Q: What does GAM give for the (001) surface of Ti5WRu6 in Immm (19.4 Å film)?
A: The density of states N(E) averaged over approximately E$_{F}$ ± 0.2 eV is 0.608 states/eV per atom.

Task: estimate the PBEsol result for neutral O in an interstitial position (O$_{\mathrm{i}}$) in Nb$_{5}$Au$_{2}$ in I4/mmm, No. 139 (35-atom simulation cell, Nb-rich chemical potentials).
Answer: formation energy E$_{f}$ -3.51 eV